Computed values

1. orthorhombic GaInAu2Te4 (space group Pccm, orthorhombic): r2SCAN meta-GGA magnetic moment 0.00 Bohr magnetons per atom
2. orthorhombic magnesium metasilicate (space group Pbca, orthorhombic): r2SCAN meta-GGA magnetic moment 0.00 Bohr magnetons per atom
3. OsAs4 (space group P21/c): r²SCAN+rVV10 magnetic moment 0.00 Bohr magnetons per atom
4. monoclinic K2C3O6 (space group C2/c, monoclinic): HSE06 hybrid DFT magnetic moment 0.00 Bohr magnetons per atom